Computed values

## ordered Hf0.25Ti0.75O2 in Pm, #6, neutral oxygen vacancy (VO) (site 6 of 8), 24-site supercell, all Δμ = 0 relative to the elemental phases
WC results
remark: doubtful: it includes the strain energy of another functional's geometry
formation energy E_f: 6.18 eV

## rock-salt SnAs in Fm-3m, neutral As-on-Sn antisite, 32-atom cell, As-rich
LDA results
remark: doubtful: it includes the strain energy of another functional's geometry
formation energy E_f: 0.35 eV

## rock-salt PbSe in Fm-3m, neutral Se vacancy, 32-atom cell, Pb-rich
PET-OMat-S (machine-learned potential) results
formation energy E_f: 1.10 eV

## Al2Rh in P4/mmm, #123, neutral interstitial nitrogen (N(i)), 24-atom supercell, Al-rich conditions
LDA results
remark: doubtful: it includes the strain energy of another functional's geometry
formation energy E_f: -1.97 eV

## ordered Ge0.7Si0.3 in Imm2, #44, neutral germanium vacancy (VGe) (site 4 of 4), 30-atom supercell, Si-rich conditions
PBEsol results
remark: doubtful
formation energy E_f: 2.67 eV

## ordered NiAs0.5Sb0.5 in P-6m2, #187, neutral antimony vacancy (VSb), 32-site supercell, all Δμ = 0 relative to the elemental phases
PET-OMAD-S (machine-learned potential) results
formation energy E_f: 2.01 eV

## InGaAl4N6 in Cm, neutral Cu interstitial, 36-atom cell, from the pure elements
PBE results
remark: doubtful: it includes the strain energy of another functional's geometry
formation energy E_f: 6.16 eV

## Al6ThLu in P-6m2, #187, neutral interstitial boron (B(i)), 24-site supercell, all Δμ = 0 relative to the elemental phases
r2SCAN+SOC results
remark: doubtful: it includes the strain energy of another functional's geometry
formation energy E_f: 1.18 eV